[GGA-PBEsol] tetragonal O4PtZr (I4_1md, #109), constrained to the TiPtO4 lattice: theoretical direct band gap = 1.467 eV